ZnSn3Nb2O9 (space group Cm), gap: HSE06, wavelength: 589, thickness: 500 / r2SCAN with independent particles and HSE06's gap, at long wavelengths / long-wave refractive index by independent particles 2.309 / long-wave birefringence by independent particles 0.050
YPtBi (space group F-43m) / r2SCAN / density 10.87 g/cm³ / energy above competing phases -173 meV/atom / cohesive energy 5.20 eV/atom / states at Fermi level 0.01 per eV per atom